Calculations on a Si dangling bond (backed by three Si, a centre of the Pb family) near the interface of HfO2/SiO2 bilayer on Si(110) (0.7 Å into the Si from interface 1, the upper (110) face of Si against SiO2, total charge 0, reaction: Si• + H2 → Si-H + H) with RPBE (remark: one path at one site in one model; the same calculation in HSE06 missed its lab check) yield an energy of the reaction-path starting point relative to the neutral dangling bond and H2 at infinite separation of 0.47 eV and an E(separated products) − E(separated reactants) of 1.35 eV.

With r2SCAN+rVV10, we obtain for an undercoordinated Si atom with a dangling bond and bonds to one Ge and two Si near the interface of nitrogen-incorporated SiO2 on Si0.75Ge0.25(110) constrained in plane to the Si lattice (0.9 Å into the Si0.75Ge0.25 from interface 2, total charge 0, reaction: Si• + H2 → Si-H + H) (remark: one path at one site in one model; the released atom ends up bonded, not free; the same calculation in HSE06 missed its lab check) an energy of the reaction-path starting point relative to the neutral dangling bond and H2 at infinite separation of -0.13 eV, a relative energy of the transition state (zero: separated neutral dangling bond and H2 gas molecule) of 0.78 eV, a final-state energy, E_FS, with the bare neutral dangling bond and H2 in the gas phase as the energy zero of 0.21 eV and an E(separated products) − E(separated reactants) of 1.21 eV.

With hybrid DFT (HSE06), we obtain for a Si DB with three O nearest neighbours near the Si(001)/SiO2 interface (model #4) (3.3 Å into the amorphous SiO2 from interface 1, total charge 0, reaction: Si• + H2 → Si-H + H) (remark: one path at one site in one model; this method missed its lab check) an energy of the reaction-path starting point relative to the neutral dangling bond and H2 at infinite separation of 0.13 eV, a relative energy of the transition state (zero: separated neutral dangling bond and H2 gas molecule) of 0.64 eV and an E(separated products) − E(separated reactants) of 0.30 eV.

With HISS, we obtain for an N DB with two Si back bonds near the Si3N4/GaN interfaces on the polar faces (4.8 Å into the amorphous Si3N4 from interface 2, the N face, (000-1), of GaN against Si3N4, total charge 0, reaction: N• + H2 → N-H + H) (remark: one path at one site in one model; not checked against measurements) an energy of the reaction-path starting point relative to the neutral dangling bond and H2 at infinite separation of 0.40 eV, a relative energy of the transition state (zero: separated neutral dangling bond and H2 gas molecule) of 0.57 eV, a final-state energy, E_FS, with the bare neutral dangling bond and H2 in the gas phase as the energy zero of -0.11 eV and an E(separated products) − E(separated reactants) of -0.28 eV.